Simulation summary

an adatom of S on free-standing monolayer 2H-MoSe2
functional: dielectric-dependent range-separated hybrid r²SCAN
preferred charge state when the Fermi level lies at the middle of the band gap: 0.00 e
one and only stable charge state: 0.00 e

S on Ti's site in free-standing monolayer TiS3
functional: HSE06
preferred charge state when the Fermi level lies at the middle of the band gap: 0.00 e
one and only stable charge state: 0.00 e

substitutional Mo on the W site in freestanding 2H-WTe2 monolayer
functional: HSE06
preferred charge state when the Fermi level lies at the middle of the band gap: 0.00 e
one and only stable charge state: 0.00 e

interstitial vanadium inside the layer in free-standing monolayer 2H-WS2
functional: r²SCAN+rVV10
preferred charge state when the Fermi level lies at the middle of the band gap: 0.00 e

N adatom on freestanding monolayer 1T-HfS2
functional: HSE06
remark: a further charge may be stable
preferred charge state when the Fermi level lies at the middle of the band gap: 0.00 e
q_max (stable charge states): 1 e
minimum stable defect charge q_min: -1 e

Hf-doped 2H-WSe2 monolayer (free-standing) with Hf replacing W and a neighbouring adsorbed H atom
functional: rev-vdW-DF2
preferred charge state when the Fermi level lies at the middle of the band gap: -1 e

C_P point defect in unsupported 1L black phosphorus
functional: r²SCAN+rVV10
preferred charge state when the Fermi level lies at the middle of the band gap: 0.00 e

Pt on S's site in free-standing monolayer 2H-MoS2
functional: rev-vdW-DF2
preferred charge state when the Fermi level lies at the middle of the band gap: 0.00 e

substitutional Sb on the N site (Sb_N) in freestanding monolayer h-BN
functional: rev-vdW-DF2
preferred charge state when the Fermi level lies at the middle of the band gap: 0.00 e

Hf-site Mn in free-standing 1T-HfSe2 single layer
functional: HSE06
preferred charge state when the Fermi level lies at the middle of the band gap: -1 e
q_max (stable charge states): 0.00 e
minimum stable defect charge q_min: -2 e

free-standing GaSe monolayer with an Ti adatom
functional: HSE06
preferred charge state when the Fermi level lies at the middle of the band gap: 0.00 e
q_max (stable charge states): 2 e
minimum stable defect charge q_min: -1 e

S on Te's site in free-standing monolayer 2H-MoTe2
functional: rev-vdW-DF2
preferred charge state when the Fermi level lies at the middle of the band gap: 0.00 e

S adatom on freestanding monolayer 1T-ZrS2
functional: r²SCAN+rVV10
preferred charge state when the Fermi level lies at the middle of the band gap: 0.00 e

F on S's site in free-standing monolayer 1T-PtS2
functional: HSE06
preferred charge state when the Fermi level lies at the middle of the band gap: 0.00 e
q_max (stable charge states): 1 e
minimum stable defect charge q_min: -1 e

Se-site B in free-standing InSe single layer
functional: rev-vdW-DF2
preferred charge state when the Fermi level lies at the middle of the band gap: 0.00 e

N_S point defect in unsupported puckered 2D GeS
functional: dielectric-dependent range-separated hybrid r²SCAN
preferred charge state when the Fermi level lies at the middle of the band gap: -1 e
q_max (stable charge states): 1 e
minimum stable defect charge q_min: -1 e

Mo-site Si in free-standing MoSi2N4 single layer
functional: HSE06
preferred charge state when the Fermi level lies at the middle of the band gap: -1 e
q_max (stable charge states): 1 e
minimum stable defect charge q_min: -2 e

Pt-site W in free-standing 1T-PtSe2 single layer
functional: HSE06
preferred charge state when the Fermi level lies at the middle of the band gap: 0.00 e
q_max (stable charge states): 1 e
minimum stable defect charge q_min: -1 e

Ge_Se point defect in unsupported puckered 2D GeSe
functional: rev-vdW-DF2
preferred charge state when the Fermi level lies at the middle of the band gap: 0.00 e

free-standing Janus WSSe ML (2H) containing Cl at one S site
functional: rev-vdW-DF2
preferred charge state when the Fermi level lies at the middle of the band gap: 1 e

Cu substituting for Pd in freestanding pentagonal-structured monolayer PdSe2
functional: dielectric-dependent range-separated hybrid r²SCAN
preferred charge state when the Fermi level lies at the middle of the band gap: 0.00 e
q_max (stable charge states): 1 e
minimum stable defect charge q_min: -1 e

Se-site O in free-standing 1T-ZrSe2 single layer
functional: rev-vdW-DF2
preferred charge state when the Fermi level lies at the middle of the band gap: 0.00 e

free-standing single layer of GaS with one Ga atom missing
functional: dielectric-dependent range-separated hybrid r²SCAN
preferred charge state when the Fermi level lies at the middle of the band gap: -1 e
q_max (stable charge states): 1 e
minimum stable defect charge q_min: -2 e

an adatom of Se on free-standing monolayer 1T-SnSe2
functional: r²SCAN+rVV10
preferred charge state when the Fermi level lies at the middle of the band gap: 0.00 e